DFT results

SrNi₃Ga₂ in P6/mmm, #191 by r²SCAN → spectral extent of optical hyperbolicity 0.00 eV, average interband ε₂ between 800 and 2500 nm 40
SrPd2Zn2 in I4/mmm by r²SCAN → spectral extent of optical hyperbolicity 0.00 eV, average interband ε₂ between 800 and 2500 nm 43
Y₅PtGa₂ in I4/mcm, #140 by r²SCAN → spectral extent of optical hyperbolicity 0.00 eV, average interband ε₂ between 800 and 2500 nm 37
BaMg3Ga2 in C2/m by r²SCAN → spectral extent of optical hyperbolicity 0.00 eV, average interband ε₂ between 800 and 2500 nm 30
Mg₃Pd₄Pt₃P₂ in Cmmm, #65 by r²SCAN → spectral extent of optical hyperbolicity 0.00 eV, average interband ε₂ between 800 and 2500 nm 35
Ba₂Mg₄In₃Sn in P4̄m2, #115 by r²SCAN → spectral extent of optical hyperbolicity 0.00 eV, average interband ε₂ between 800 and 2500 nm 25
LaMg₃Ag₂ in P6/mmm, #191 by r²SCAN → spectral extent of optical hyperbolicity 0.00 eV, average interband ε₂ between 800 and 2500 nm 37
La3Zn2Al3 in Cmcm by r²SCAN → spectral extent of optical hyperbolicity 0.00 eV, average interband ε₂ between 800 and 2500 nm 41
La₃Au₂N in Cmcm, #63 by r²SCAN → spectral extent of optical hyperbolicity 0.00 eV, average interband ε₂ between 800 and 2500 nm 32
Sr₂Pd₃Sn₄Bi in P4̄m2, #115 by r²SCAN → spectral extent of optical hyperbolicity 0.00 eV, average interband ε₂ between 800 and 2500 nm 40
Co₅Zn₂SiB₂ in P4/mbm, #127 by r²SCAN → spectral extent of optical hyperbolicity 0.00 eV, average interband ε₂ between 800 and 2500 nm 35
Y2MgGa9 in P4/mmm by r²SCAN → spectral extent of optical hyperbolicity 0.00 eV, average interband ε₂ between 800 and 2500 nm 64